Compound & Space group & Case & Functional & Remark & Result \\
\hline
RbNaTeBr6 & P312 & neutral O interstitial, 27-atom cell, from the pure elements & LAK & doubtful: it includes the strain energy of another functional's geometry & formation enthalpy 0.02 eV \\
BeZn2STe2 & P63mc & - & MACE-MPA-0 (machine-learned potential) & - & Voigt–Reuss–Hill shear modulus 20.55 GPa; E_VRH 54.03 GPa; single-crystal elastic constant C11 76.61 GPa; single-crystal elastic constant C12 37.47 GPa; single-crystal elastic constant C13 26.96 GPa; single-crystal elastic constant C33 102.9 GPa \\
In2PAs (100) & Pmn21 & 8.5 Å thick layer & GGA-PBEsol & - & surface energy 0.62 J m⁻² \\
Ga4CuIr2Sr (11-20) & R-3m & 10.6 Å thick layer & GGA-PBEsol & - & density of states within about 0.2 eV of the Fermi energy 0.474 states/eV per atom \\
Nb3Ta2Zr (110) & P4/mmm & 4.7 Å thick layer & AM05 & - & electron work function 3.86 eV \\
Hf2Zr3Sb3 & P63/mcm & neutral Sb interstitial, 32-atom cell & HSE & - & density of states within about 0.4 eV of the Fermi energy 0.561 states/eV per atom \\
TaCu3S3Te & R3m & neutral native Ta interstitial (Ta_i), simulation box of 32 atoms & HSE & - & computed maximum gap around the Fermi energy 0.679 eV; computed energy gap between occupied and unoccupied states 0.661 eV; M_tot per cell 1 μB; maximum site-projected spin moment 0.461 μB \\
GaK3H6 & Fm-3m & - & evGW0@PBEsol & - & computed E_gap 3.84 eV \\